Calculations on Ga₂S₃ in Imm2 (+1% equibiaxial strain in (001), other strain components zero) with r²SCAN yield a mean distance to the nearest neighbour of 2.253 Å, a shortest distance from S to its first shell of neighbours of 2.206 Å and a longest distance from S to its first shell of neighbours of 2.330 Å.

Calculations on LiPdH in P4/mmm with PET-OMat-S (machine-learned potential) yield a formation energy of -0.42 eV per atom.